Simulation summary

Ca4CSI2 [C2/m, #12]; DFT (PBE); lowest optical-branch frequency at the BZ center (negative for an imaginary mode) 60.16 1/cm
ordered GaTe0.25Se0.25S0.5 [Fmm2, #42]; SevenNet-0 (machine-learned potential); lowest optical-branch frequency at the BZ center (negative for an imaginary mode) -72.33 1/cm
AlOCl [Pmmn, #59]; MACE-MPA-0+D3(BJ) (machine-learned potential); lowest optical-branch frequency at the BZ center (negative for an imaginary mode) 112.9 1/cm
ordered Ga2Se1.5Te1.5 [C2, #5]; PET-OMAD-S (machine-learned potential); lowest optical-branch frequency at the BZ center (negative for an imaginary mode) 41.77 1/cm
W4NbC5 [I4/mmm, #139]; PET-OMat-S (machine-learned potential); lowest optical-branch frequency at the BZ center (negative for an imaginary mode) 38.91 1/cm
ordered Ge0.5Si0.5C [P3m1, #156], under biaxial strain of +2% in the (0001) plane; DFT (PBEsol); lowest optical-branch frequency at the BZ center (negative for an imaginary mode) 132.5 1/cm; mean electronic dielectric constant ε∞ 7.726
Ni3Mn [Pm-3m, #221], in the Be3Mn lattice; PET-OMat-S (machine-learned potential); lowest optical-branch frequency at the BZ center (negative for an imaginary mode) 321.1 1/cm
AsSbSTe2 [R3m, #160], external pressure of 3 GPa; PBE+D3(BJ); lowest optical-branch frequency at the BZ center (negative for an imaginary mode) 55.65 1/cm
LiNi6P4 [P-6m2, #187]; DFT (PBE); lowest optical-branch frequency at the BZ center (negative for an imaginary mode) 121.5 1/cm
YScN2 [P4/mmm, #123], +1.8% shear, axes [001] and [110]; DFT (PBE); lowest optical-branch frequency at the BZ center (negative for an imaginary mode) -155.1 1/cm
Ga4Sb3Bi [P-4m2, #115]; PBE+D4; lowest optical-branch frequency at the BZ center (negative for an imaginary mode) -88.86 1/cm
NaInI4 [P3m1, #156]; PBE+D3(BJ); lowest optical-branch frequency at the BZ center (negative for an imaginary mode) 18.72 1/cm
TaNiSi [F-43m]; DFT (PBEsol); lowest optical-branch frequency at the BZ center (negative for an imaginary mode) 239.1 1/cm
ScSbO4 [I-4]; r2SCAN meta-GGA; lowest optical-branch frequency at the BZ center (negative for an imaginary mode) 54.75 1/cm
ordered Ta0.25Nb0.75S2 [Cmmm, #65]; MACE-MPA-0 (machine-learned potential); lowest optical-branch frequency at the BZ center (negative for an imaginary mode) 66.27 1/cm
L21 Rh2CuSn, under biaxial strain of +2.4% in the (001) plane; r2SCAN meta-GGA; lowest optical-branch frequency at the BZ center (negative for an imaginary mode) 153.9 1/cm